formula & space group & case & theory & remark & result \\
\hline
InCuAu$_2$ & I$\bar{4}$m2 & - & PET-OMAD-S (machine-learned potential) & - & lowest optical phonon at the zone centre (negative if imaginary) 71.89 cm⁻¹ \\
wurtzite GeC & P63mc & -0.75% biaxial strain in the (0001) plane & LDA & - & energy relative to the unstrained cell 2.288 meV/atom; mean in-plane stress, positive in tension -3.956 GPa \\
HfWMn4 & F-43m & +4.5% uniaxial strain along [111] & PBEsol & doubtful: the average over energy may be far from the value at the Fermi level itself, and can even change the other way & density of states within about 0.2 eV of the Fermi level 1.619 states/eV per atom \\
Zn$_6$HgSe$_7$ & R3m & - & r2SCAN & - & mean electron mass 0.10 electron masses \\
ordered Ba$_{0.5}$Sr$_{0.5}$In & R3m & - & LDA & - & density of states within about 0.2 eV of the Fermi level 0.367 states/eV per atom; mean Fermi velocity 2.690 10⁵ m/s \\
Pt$_7$Mn & I4/mmm & constrained to the TiPt$_7$ lattice & PBEsol & - & density of states within about 0.2 eV of the Fermi level 1.100 states/eV per atom; spin polarisation near the Fermi level 22.86 %; largest spin moment on one atom 3.668 μB \\
C$_7$H$_6$FN$_3$O$_4$S$_2$ & P1 & -1.2% equibiaxial strain in (001) & B1WC & - & theoretical band gap 4.63 eV \\
Al$_8$Y$_3$Ca & R3m & (0001) biaxial strain, ε$_∥$ = -3%, ε$_⊥$ = 0 & TASK & - & density of states within about 0.4 eV of the Fermi level 0.442 states/eV per atom \\
H$_6$SeSBr$_2$ & R3m & +0.5% equibiaxial strain in (0001) & HSE06+BSE & - & binding energy of the lowest direct exciton 0.742 eV; energy of the lowest bright exciton 4.852 eV; refractive index at 589 nm with excitons 2.251 \\
Sr2HfTiSe6 & P4mm & - & SevenNet-0 (machine-learned potential) & without LO-TO splitting & top optical phonon 209 cm⁻¹ \\
Co$_4$Ti$_3$ & I4/mmm & - & SevenNet-l3i5 (machine-learned potential) & doubtful: it relaxed to a cell whose proportions differ from the given one's by over 8% & lowest optical phonon at the zone centre (negative if imaginary) 106.3 cm⁻¹ \\
SrPbPBr & R3m & +1% [1$\bar{1}$00] uniaxial strain & rev-vdW-DF2 & - & hole mass (harmonic mean over directions) 0.761 m_e; energy relative to the unstrained cell 0.416 meV/atom; uniaxial stress, positive in tension 0.466 GPa \\